Simulation summary

We ran r²SCAN on Ga-site-doped GaP (F-43m) with 7.7×10²⁰ Si atoms per cm³ (3.12% of that sublattice) (periodic doping, neutral charge state, lattice vectors held at pristine r2SCAN values, -43m symmetry at the dopant) (remark: not checked against measurements) and found that its mean nearest-neighbor distance of Si is 2.286 Å, its displacement of Si from the lattice site is 0.00 Å and its mean nearest-neighbor distance of the replaced atom in the undoped host is 2.361 Å.